Computed values

| formula | symmetry | method | formation energy from the elements [eV/atom] |
|---|---|---|---|
| Ca2La2AlSi3 | Imm2 | DFT (PBEsol) | -0.60 |
| ClSeTa | P2_1/m, no. 11 | vdW-DF-cx | -1.06 |
| Al3MgNb4O24Sr8 | P4/m, no. 83 | r2SCAN meta-GGA | -3.20 |
| Ge5N8Zn2 | P-42m, no. 111 | HSE06 hybrid DFT | -0.07 |